Task: estimate the TASK result for K2Na2SiO4 [C2/m] (remark: doubtful).
Answer: directionally averaged hole effective mass (harmonic mean) 2.680 mₑ